Crystal, System, Method, Remark, Isotropic ⁹¹Zr HFCC [MHz]
monoclinic ZrO2, "Cr_Zr defect, charge 0, spin 1, about C1 symmetry, nucleus: Zr with 7 O at 2.04 to 2.28 Å, 3.1 Å from the atom with the most spin", DD-PBE0 on HSE06 geometries, hardly checked against measurements for such a metal; the isotropic part is numerically unsure by about 3 MHz; the isotropic part lacks core polarization, -10.1